First-principles data

Q: What does rev-vdW-DF2//r2SCAN+rVV10 give for the reaction Si(SiH3)4(g) → Si(SiH3)3* + SiH3* (dissociative adsorption; the two halves go to facing atoms of two dimer rows) at whichever two nearby dimer atoms give the lowest path (bare Si and bare Si) on clean Si(001) 2×1 (2.36 nm² surface cell) (remark: not checked against measurements)?
A: The binding energy before reaction (negative if bound) is -0.84 eV and the energy of the product at the best site found, relative to the separated reactants is -2.87 eV.

Q: What does r2SCAN+rVV10 give for the etch step (*Ge)3GeBr + HBr(g) → (*Ge)2GeBr2 + *GeH (HBr breaking the Ge-Ge back bond) on Ge(111), with one H on each top Ge atom (1.25 nm² cell) (remark: not checked against measurements)?
A: The binding energy of the reactant to the surface (negative if bound) is -0.23 eV and the ΔE_rxn from isolated reactants to product is 0.48 eV.

Task: estimate the HSE06-D3(BJ)//r2SCAN+rVV10 with a CCSD(T) cluster correction result for the reaction O-AlMeCl* + H2O → O-AlMe(OH)* + HCl (co-reactant's ligand exchange; following O-H* + AlMe2Cl → O-AlMeCl* + CH4; the grafted Al is bonded to one O and one OH of the surface) on α-cristobalite SiO2(101) with 4.9 single silanols per nm² (1.63 nm² cell) (remark: not checked against measurements; includes a rearrangement of the surface).
Answer: initial-state adsorption energy ΔE_ads (negative if energetically favourable) -1.06 eV

Q: What does RPBE//r2SCAN+rVV10 give for the reaction Si-H* + Sn(NMe2)4 → Si-Sn(NMe2)3* + HNMe2 (ligand exchange on a hydrogen-ended surface) on Si0.5Ge0.5 (100) (2x1, H termination, 1 H/dimer atom) (1.22 nm² surface cell) (remark: not checked against measurements; one random arrangement of the alloy)?
A: The binding energy before reaction (negative if bound) is 0.68 eV, the overall reaction energy, from separated reactants to separated products is -0.09 eV, the ΔE_rxn from the separated reactants to the separated products, at the most favourable site found is -0.25 eV and the reaction energy from separated reactants to adsorbed products, before desorption is 1.01 eV.